First-principles data

compound, space group, system, functional, remark, result
AlGa3N3P, R3m, "+2% (0001) biaxial strain, out-of-plane dimension fixed", DFT-r2SCAN, -, calculated E_gap 0.50 eV
Nb2Ni3, Immm, on the lattice of Nb2Pt3, DFT-PBEsol, -, lowest zone-center optical phonon frequency (negative if imaginary) 62.39 cm^-1
ordered ZnS0.4Se0.2Te0.4, R3m, -, AK13, -, electron effective mass m* 0.24 m₀
Hg2AgBSe3S, Pmn2_1, -, DFT (LDA), doubtful: it includes the strain energy of another functional's geometry, AgHg2BS4–AgHg2BSe4 mixing energy (Pmn21 endmembers as reference) -6.414 meV atom⁻¹
Al3P2As, P3m1, at 2 gigapascals, N12-SX, -, calculated direct band gap 3.395 eV
Zn2SnCdTe4, I-4, uniaxial strain ε = +0.75% along [001], r2SCANh, -, calculated direct band gap 1.907 eV; E_strain 0.110 meV atom⁻¹; uniaxial stress σ (positive in tension) 0.137 GPa
CdCuCsSe2, Cmme, -, PET-OMat-S (machine-learned potential), -, formation energy -0.70 eV atom⁻¹
Ge5SiN8, F-43m, -, DFT-PBEsol, -, average volume per atom 9.7 Å3/atom